Within r²SCAN on r²SCAN+rVV10 geometries, a surface Cu atom (bonded to 9 Cu, and to B of the adsorbate; level with the adsorbate-free surface's top heavy atom; one of 2 alike) beside the adsorbed product of the step BCl3 → BCl2* + Cl* on bare Cu(111) (coverage 1.14 per nm²) (remark: the product may have lower forms) is found to have a Bader charge of Cu (ground state) of 0.01 e, a Bader charge of Cu (with the core hole, counting its charge) of 0.49 e and a range of the initial-state Cu 2p3/2 shifts over the like atoms (highest less lowest) of 0.07 eV.
Within LAK on r²SCAN geometries, an H atom (of a hydroxyl; nearest O at 0.995 and 1.65 Å; its O has Zn at 1.96 Å (which has 5 O), Ga at 2.07 Å (4 O), Zn at 2.09 Å (4 O)) at interstitial H (charge -1; as a hydroxyl; nearest metals Zn at 2.4 Å, In at 2.6 Å, Ga at 2.6 Å, Ga at 2.6 Å and Zn at 2.7 Å) in amorphous phase of In-Ga-Zn-O with 1:3:6 cation stoichiometry (remark: such values missed their lab check, which had only other elements; a learned potential made the glass; metals trap two of the electrons, and in HSE06 such forms are almost never as stable as charge +1) is found to have a quadrupole coupling C_Q of ²H of 0.197 MHz and a field-gradient asymmetry η of 0.06.
Ru on Al's site in wurtzite AlN (P63mc) (charge +2, spin 1/2, about Cs symmetry, nucleus: Ru with 4 N at 1.86 to 1.96 Å, part of the defect and with the most spin) was studied in DD-PBE0 on HSE06 geometries (remark: not checked against measurements), where its quadrupole coupling eQVzz/h of ¹⁰¹Ru equals 181 MHz.
Within PBEsol ΔSCF on r²SCAN+rVV10 geometries, a C atom (in C2H6Al; bonded to 3 H and Al; C-Al 1.98 Å) of the adsorbed product of the step AlMe3 → AlMe2* + Me* on bare, unpassivated (110) InP (surface coverage 0.68 nm⁻²) (remark: not checked against measurements; the product may have lower forms) is found to have a core-level C 1s binding-energy shift (relative to C bonded to 3 H and Al in gaseous AlMe3) of -1.00 eV.